* monoclinic ordered Ba0.25Sr0.75SnO3 (space group Pm, monoclinic): the study of doping limits (r2SCAN, against HSE06's band edges) n-type pinning energy below the CBM -1.07 eV, EF − EV at the p-type doping limit 1.03 eV
* SrZnB2O5 (space group C2): the study of doping limits (r2SCAN, against HSE06's band edges) n-type pinning energy below the CBM 1.26 eV, EF − EV at the p-type doping limit 1.29 eV, lower of the n-type and p-type doping limits 1.26 eV
* BaSn2P2 (space group R-3m): the study of doping limits (r2SCAN+rVV10, against HSE06's band edges) n-type pinning energy below the CBM 0.39 eV, EF − EV at the p-type doping limit -0.51 eV
* alpha-scandium oxide hydroxide: the study of doping limits (r2SCAN+rVV10, against HSE06's band edges) n-type pinning energy below the CBM 2.694 eV, EF − EV at the p-type doping limit 1.61 eV
* Pr2Zr2O7 (space group Fd-3m): the study of doping limits (r2SCAN, against HSE06's band edges) n-type pinning energy below the CBM 0.68 eV, EF − EV at the p-type doping limit 1.31 eV
* trigonal Sb4SiTe7 (space group P-3m1, trigonal): the study of doping limits (r2SCAN+rVV10, against HSE06's band edges) n-type pinning energy below the CBM 0.928 eV, EF − EV at the p-type doping limit 0.58 eV
* orthorhombic SrCaGe (space group Pnma, orthorhombic): the study of doping limits (r2SCAN+rVV10, against HSE06's band edges) n-type pinning energy below the CBM -0.66 eV, EF − EV at the p-type doping limit -0.56 eV
* tetragonal BeCdSn2As4 (space group I-4, tetragonal): the study of doping limits (r2SCAN, against HSE06's band edges) n-type pinning energy below the CBM -0.251 eV, EF − EV at the p-type doping limit -0.06 eV
* cubic CsAlO2 (caesium aluminate) (space group Fd-3m, cubic): the study of doping limits (r2SCAN, against HSE06's band edges) n-type pinning energy below the CBM 2.41 eV, EF − EV at the p-type doping limit -0.20 eV
* triclinic CsSnS3 (space group P-1, triclinic): the study of doping limits (r2SCAN+rVV10, against HSE06's band edges) n-type pinning energy below the CBM 0.21 eV
* monoclinic Ga2S3 (space group Cc): the study of doping limits (r2SCAN, against HSE06's band edges) n-type pinning energy below the CBM 0.22 eV, EF − EV at the p-type doping limit 0.25 eV
* tetragonal Cu2BeGeTe4 (space group I-4, tetragonal): the study of doping limits (r2SCAN+rVV10, against HSE06's band edges) n-type pinning energy below the CBM 0.23 eV, EF − EV at the p-type doping limit -0.18 eV
* tetragonal Ga2SiSe (space group I-42d, tetragonal): the study of doping limits (r2SCAN+rVV10, against HSE06's band edges) n-type pinning energy below the CBM 0.51 eV, EF − EV at the p-type doping limit 0.32 eV
* tetragonal ordered Cd0.75Zn0.25Te (space group I-42m, tetragonal): the study of doping limits (r2SCAN+rVV10, against HSE06's band edges) n-type pinning energy below the CBM -0.08 eV, EF − EV at the p-type doping limit -0.34 eV, lower of the n-type and p-type doping limits -0.34 eV
* tetragonal Ra2AuScO4 (space group P4/mmm, tetragonal): the study of doping limits (r2SCAN, against HSE06's band edges) n-type pinning energy below the CBM 0.333 eV, EF − EV at the p-type doping limit 0.53 eV
* tetragonal ordered AgIn0.5Al0.5Se2 (space group I-4, tetragonal): the study of doping limits (r2SCAN+rVV10, against HSE06's band edges) n-type pinning energy below the CBM 0.337 eV, EF − EV at the p-type doping limit 0.10 eV
* α-zinc pyrovanadate: the study of doping limits (r2SCAN, against HSE06's band edges) n-type pinning energy below the CBM -0.03 eV, EF − EV at the p-type doping limit 1.47 eV, lower of the n-type and p-type doping limits -0.03 eV
* BeAl2SiN4 (space group I-42m): the study of doping limits (r2SCAN, against HSE06's band edges) n-type pinning energy below the CBM 0.22 eV, EF − EV at the p-type doping limit 2.49 eV, max(n-type doping limit below CBM, p-type doping limit above VBM) 2.49 eV
* monoclinic MgBe2Te3 (space group Cc, monoclinic): the study of doping limits (r2SCAN+rVV10, against HSE06's band edges) n-type pinning energy below the CBM 0.65 eV, EF − EV at the p-type doping limit -0.38 eV
* ZnO (space group F-43m): the study of doping limits (r2SCAN, against HSE06's band edges) n-type pinning energy below the CBM -2.05 eV, EF − EV at the p-type doping limit -0.01 eV, lower of the n-type and p-type doping limits -2.05 eV
* tetragonal PbZrO4 (space group I41/a, tetragonal): the study of doping limits (r2SCAN, against HSE06's band edges) n-type pinning energy below the CBM 0.55 eV, EF − EV at the p-type doping limit 1.44 eV
* tetragonal SrLa2Se4 (space group I-42d, tetragonal): the study of doping limits (r2SCAN, against HSE06's band edges) n-type pinning energy below the CBM 0.10 eV, EF − EV at the p-type doping limit 1.15 eV, lower of the n-type and p-type doping limits 0.10 eV
* tetragonal Zn5In2Te8 (space group I-4m2, tetragonal): the study of doping limits (r2SCAN, against HSE06's band edges) n-type pinning energy below the CBM 0.20 eV, EF − EV at the p-type doping limit 0.47 eV
* orthorhombic CaLu2Se4 (space group Pnma, orthorhombic): the study of doping limits (r2SCAN, against HSE06's band edges) n-type pinning energy below the CBM -0.55 eV, EF − EV at the p-type doping limit 0.35 eV, lower of the n-type and p-type doping limits -0.55 eV